Simulation summary

## 4H-SiC (space group P63mc), P on C's site, 4H polytype, charge +1, on the C site with 4 Si at 1.89 Å
r2SCAN results
remark: such values missed their lab check
mean initial-state C 1s binding energy shift of 9 atoms at 3.1 Å from the defect centre, relative to the pristine crystal: 0.46 eV
mean initial-state C 1s binding energy shift of 3 atoms at 3.2 Å from the defect centre, relative to the pristine crystal: 0.48 eV